crystal  symmetry  system  functional  result
(001)-oriented LaRhSn2 surface  Cmcm  -  r2SCAN+rVV10  surface energy γ 1.2 J/m²
(110)-oriented Ce2AsSe surface  P4/mmm  -  r2SCAN+rVV10  surface energy γ 0.8 J/m²
La3TlO  Pm-3m  (111) surface  r2SCAN+rVV10  surface energy γ 1.2 J/m²
CaCo2Si2  I4/mmm  -  r2SCAN+rVV10  average volume per atom 15 Å^3/atom
Li2RhIn  F-43m  -  r2SCAN+rVV10  net spin moment 0.0 μB/atom
InP  -  interstitial sulfur atom (S_i)  r2SCAN, against HSE06's band edges  donor ionization energy ΔE_D from the conduction band edge 1.25 eV; deepest defect level measured from the nearest band edge 0.10 eV
(110)-oriented Li2RhPb surface  F-43m  -  r2SCAN+rVV10  surface energy γ 1.0 J/m²
Ga27As26S  F-43m  -  r²SCAN  bulk modulus B 68 GPa